First-principles data

chalcostibite CuSbS2 (Pnma), Cr substituting for Cu, 1 in 8 by r²SCAN => substitution energy E_sub 0.19 eV
VB3 (R-3m, #166), (11-20) surface, 7.3 Å thick film by GGA-PBEsol => work function 4.88 eV